Calculated properties

Q: What does r2SCAN give for Mg₅N₈Ta₃ (space group R-3m)?
A: The shear modulus is 157 GPa and the Young's modulus is 377 GPa.

Q: What does r2SCAN give for Hg₂Na₅ (space group Ibam)?
A: The shear modulus is 6 GPa and the Young's modulus is 16 GPa.

Task: estimate the r2SCAN result for Hf₂N₃Ti (space group I4/mmm).
Answer: shear modulus 170 GPa and Young's modulus 422 GPa

Task: estimate the r2SCAN result for CCaO₃ (space group P-1).
Answer: shear modulus 29 GPa and Young's modulus 77 GPa
Measurements on CCaO3 (R-3c) find a Young's modulus of 88.3 GPa (polycrystal, pressed powder compact, 8 um particles, extrapolated to zero porosity, beam bending). Measurements on CCaO3 (calcite, R-3c) find a shear modulus of 32 GPa.

Q: What does r2SCAN+rVV10 give for Cd5SeS4 (space group Cmc21)?
A: The shear modulus is 15 GPa and the Young's modulus is 43 GPa.

Q: What does r2SCAN give for Ir₂MnZn (space group Fm-3m)?
A: The shear modulus is 107 GPa and the Young's modulus is 278 GPa.

Task: estimate the r2SCAN result for Sr6YSc(BO3)6 (space group R-3).
Answer: shear modulus 46 GPa and Young's modulus 115 GPa

Task: estimate the r2SCAN result for Co₃Ni (space group P6₃/mmc).
Answer: shear modulus 114 GPa and Young's modulus 293 GPa

Q: What does r2SCAN give for MgPd₆Sb (space group Fm-3m)?
A: The shear modulus is 46 GPa and the Young's modulus is 126 GPa.

Q: What does r2SCAN+rVV10 give for K₃S₃Sb (space group P2₁3)?
A: The shear modulus is 11 GPa and the Young's modulus is 27 GPa.

Task: estimate the r2SCAN+rVV10 result for C₃Hf₄Pb (space group P6₃/mmc).
Answer: shear modulus 124 GPa and Young's modulus 302 GPa

Task: estimate the r2SCAN result for CeCo₂Si₂ (space group I4/mmm).
Answer: shear modulus 76 GPa and Young's modulus 190 GPa

Task: estimate the r2SCAN+rVV10 result for H₂Mg₃O₄ (space group P-3m1).
Answer: shear modulus 60 GPa and Young's modulus 148 GPa

Q: What does r2SCAN+rVV10 give for CaRe2O8 (space group P-3m1)?
A: The shear modulus is 18 GPa and the Young's modulus is 44 GPa.

Q: What does r2SCAN give for InS₄Sc₂ (space group C2/m)?
A: The shear modulus is 26 GPa and the Young's modulus is 66 GPa.

Task: estimate the r2SCAN+rVV10 result for MgZr(SO4)3 (space group R-3).
Answer: shear modulus 22 GPa and Young's modulus 55 GPa

Task: estimate the r2SCAN result for Ca₂MgZn₂ (space group Immm).
Answer: shear modulus 18 GPa and Young's modulus 46 GPa

Q: What does r2SCAN give for SrPd2In5 (space group Immm)?
A: The shear modulus is 29 GPa and the Young's modulus is 77 GPa.

Task: estimate the r2SCAN+rVV10 result for CuGa2AsSe2 (space group I-4m2).
Answer: shear modulus 36 GPa and Young's modulus 93 GPa

Q: What does r2SCAN give for HfNTi (space group Imma)?
A: The shear modulus is 113 GPa and the Young's modulus is 284 GPa.

Q: What does r2SCAN+rVV10 give for Sc₅Si₃ (space group P6₃/mcm)?
A: The shear modulus is 78 GPa and the Young's modulus is 184 GPa.

Task: estimate the r2SCAN result for PdSiTi (space group Pnma).
Answer: shear modulus 94 GPa and Young's modulus 241 GPa

Task: estimate the r2SCAN+rVV10 result for As₂CdO₈Zr (space group I-4m2).
Answer: shear modulus 63 GPa and Young's modulus 169 GPa

Task: estimate the r2SCAN result for Cs2CrCl4 (space group I4/mmm).
Answer: shear modulus 8 GPa and Young's modulus 21 GPa

Task: estimate the r2SCAN+rVV10 result for tetragonal AgTe₂Tm.
Answer: shear modulus 25 GPa and Young's modulus 64 GPa

Q: What does r2SCAN give for Na5AgGe2S7 (space group C2/c)?
A: The shear modulus is 14 GPa and the Young's modulus is 37 GPa.

Q: What does r2SCAN give for Mg₂P₆Pd₂₁ (space group Fm-3m)?
A: The shear modulus is 44 GPa and the Young's modulus is 121 GPa.

Q: What does r2SCAN give for N₄TeZn₃ (space group Pmn2₁)?
A: The shear modulus is 71 GPa and the Young's modulus is 184 GPa.

Task: estimate the r2SCAN result for MnFeB2 (space group P21/m).
Answer: shear modulus 183 GPa and Young's modulus 436 GPa

Task: estimate the r2SCAN result for C₁₈Ga₁₇Nb₃₆Zn (space group P-6m2).
Answer: shear modulus 111 GPa and Young's modulus 278 GPa

Q: What does r2SCAN give for Cr₇N₁₆Os (space group Pm)?
A: The shear modulus is 194 GPa and the Young's modulus is 461 GPa.

Q: What does r2SCAN+U give for Ca₃Fe₁₂O₄₈Ti₁₆V (space group R3)?
A: The shear modulus is 102 GPa and the Young's modulus is 263 GPa.